DFT results

r2SCAN run on CoCu₂SrOSe₂ [No. 5] finished: magnetic moment per atom = 0.00 μ_B/atom
r2SCAN run on BaPtSn [P63/mmc] finished: magnetic moment per atom = 0.00 μ_B/atom
PBE run on LuTlS₂ [No. 166] finished: magnetic moment per atom = 0.00 μ_B/atom
PBE run on CsTaCl6 [R-3] finished: magnetic moment per atom = 0.00 μ_B/atom